Computed values

Ti$_{5}$V$_{7}$ (space group P$\bar{3}$m1, no. 164) by r2SCAN -> mean Ti Bader volume 12.9 Å3, mean V Bader volume 17.2 Å3
monoclinic As2LiRbSi (space group C2/m) by r2SCAN+rVV10 -> mean Rb Bader volume 28.4 Å3, mean Li Bader volume 3.5 Å3, mean Si Bader volume 15.2 Å3, mean As Bader volume 36.4 Å3
La2BiAs3 (space group Imm2) by r2SCAN+rVV10 -> mean La Bader volume 22.9 Å3, mean Bi Bader volume 28.0 Å3, mean As Bader volume 33.4 Å3
ZrTaC (space group Pmmn, no. 59) by r2SCAN -> mean Zr Bader volume 18.2 Å3, mean Ta Bader volume 16.0 Å3, mean C Bader volume 12.6 Å3
Nd$_{3}$Cu$_{4}$Sn$_{4}$ (space group Immm, no. 71) by r2SCAN -> mean Nd Bader volume 20.9 Å3, mean Cu Bader volume 16.8 Å3, mean Sn Bader volume 27.5 Å3
LaCrAl$_{5}$ (space group P4/mmm, no. 123) by r2SCAN -> mean La Bader volume 21.9 Å3, mean Cr Bader volume 19.4 Å3, mean Al Bader volume 20.0 Å3
Ca8In2Bi (space group C2/m) by r2SCAN -> mean Ca Bader volume 19.8 Å3, mean In Bader volume 70.5 Å3, mean Bi Bader volume 68.7 Å3
CaMgIn$_{2}$Cl$_{6}$ (space group R$\bar{3}$, no. 148) by r2SCAN+rVV10 -> mean Ca Bader volume 12.8 Å3, mean Mg Bader volume 5.4 Å3, mean In Bader volume 30.8 Å3, mean Cl Bader volume 30.7 Å3
YNiBC (space group P4/nmm, no. 129) by r2SCAN -> mean Y Bader volume 13.2 Å3, mean Ni Bader volume 12.1 Å3, mean B Bader volume 6.5 Å3, mean C Bader volume 16.4 Å3
Ag2PbNpBr8 (space group P-1) by r2SCAN+U -> mean Ag Bader volume 24.3 Å3, mean Pb Bader volume 26.2 Å3, mean Np Bader volume 19.8 Å3, mean Br Bader volume 38.5 Å3
AgAu$_{7}$In$_{2}$Sb$_{2}$ (space group C2/m, no. 12) by r2SCAN -> mean Ag Bader volume 15.4 Å3, mean Au Bader volume 21.6 Å3, mean In Bader volume 21.5 Å3, mean Sb Bader volume 25.5 Å3
EuGa$_{2}$Se$_{2}$S$_{2}$ (space group Cccm, no. 66) by r2SCAN+rVV10 -> mean Eu Bader volume 21.0 Å3, mean Ga Bader volume 12.8 Å3, mean Se Bader volume 32.0 Å3, mean S Bader volume 29.1 Å3
Y$_{2}$RhSn$_{2}$ (space group C2/m, no. 12) by r2SCAN -> mean Y Bader volume 17.1 Å3, mean Rh Bader volume 25.8 Å3, mean Sn Bader volume 30.2 Å3
Mg2NiSn2 (space group I41/amd) by r2SCAN -> mean Mg Bader volume 7.3 Å3, mean Ni Bader volume 20.1 Å3, mean Sn Bader volume 35.0 Å3
K$_{3}$Pa$_{2}$NpN$_{6}$ (space group C2/m, no. 12) by r2SCAN -> mean K Bader volume 20.0 Å3, mean Pa Bader volume 17.7 Å3, mean Np Bader volume 17.0 Å3, mean N Bader volume 16.6 Å3
SnNb2O6 (space group R3m) by r2SCAN -> mean Sn Bader volume 23.5 Å3, mean Nb Bader volume 9.2 Å3, mean O Bader volume 13.9 Å3
Ca$_{2}$Pd$_{2}$Ga (space group C2/c, no. 15) by r2SCAN -> mean Ca Bader volume 14.5 Å3, mean Pd Bader volume 27.1 Å3, mean Ga Bader volume 23.4 Å3
As2S3 (space group C2/m) by r2SCAN+rVV10 -> mean As Bader volume 16.9 Å3, mean S Bader volume 25.1 Å3
CaPd3PtB (space group P6/mmm) by r2SCAN -> mean Ca Bader volume 13.5 Å3, mean Pd Bader volume 17.8 Å3, mean Pt Bader volume 22.2 Å3, mean B Bader volume 7.1 Å3
Mg$_{16}$AgAl$_{12}$ (space group R3m, no. 160) by r2SCAN -> mean Mg Bader volume 8.1 Å3, mean Ag Bader volume 27.5 Å3, mean Al Bader volume 34.2 Å3
NbVMo$_{2}$ (space group Fm$\bar{3}$m, no. 225) by r2SCAN -> mean Nb Bader volume 14.7 Å3, mean V Bader volume 11.2 Å3, mean Mo Bader volume 18.1 Å3
YAuSe2 (space group P-421m) by r2SCAN -> mean Y Bader volume 14.9 Å3, mean Au Bader volume 25.0 Å3, mean Se Bader volume 28.3 Å3
Cs3Mg2H7 (space group I4/mmm) by r2SCAN -> mean Cs Bader volume 34.9 Å3, mean Mg Bader volume 6.6 Å3, mean H Bader volume 13.5 Å3
AgNiSbS$_{3}$ (space group P2$_{1}$2$_{1}$2$_{1}$, no. 19) by r2SCAN -> mean Ag Bader volume 20.6 Å3, mean Ni Bader volume 13.4 Å3, mean Sb Bader volume 24.7 Å3, mean S Bader volume 23.0 Å3